First-principles data

B0.37Si0.32Y0.31O0.66N0.66 glass was studied in DFT-r2SCAN (remark: a learned potential made the glass), where its εs equals 10.7.
Within DFT-r2SCAN, amorphous Zn71Ge15W14 oxide (remark: a learned potential made the glass) is found to have an εs of 12.4.